Simulation summary

hafnium manganese arsenide (HfMnAs2) in P-6m2; DFT (r2SCAN); states at the Fermi level per eV per atom of its element (Hf 5d) 0.70; states at the Fermi level per eV per atom of its element (Mn 3d) 0.46; states at the Fermi level per eV per atom of its element (As 4s) 0.023; states at the Fermi level per eV per atom of its element (As 4p) 0.28